Computed values

compound & symmetry & functional & remark & E$_{mix}$ (ref. ScAuSn and ScAuZn, both P-62m) [meV atom⁻¹] \\
\hline
Au$_{3}$Sc$_{3}$Sn$_{2}$Zn & Amm2, #38 & PET-MAD-S 1.6 (machine-learned potential) & doubtful: the cell and its end members may not have kept one structure & -25.34 \\